tetragonal Fe₆Ga₂C (space group P4/mmm) (-3.6% biaxial strain parallel to (100)) was studied in PBEsol, where its c-axis length equals 6.744 Å, its volumetric mass density equals 8.551 g/cm^3, its average nearest-neighbor distance equals 2.115 Å, its min. Ga–1NN distance equals 2.469 Å, its maximum distance from Ga to its first-shell neighbors equals 2.655 Å and its out-of-plane strain normal to (100) equals 2.845 %.

Within r2SCAN, cubic ordered Si₀.₅Sn₀.₃₇₅Ge₀.₁₂₅ (space group P4̄3m) is found to have a computed band-gap energy of 0.21 eV.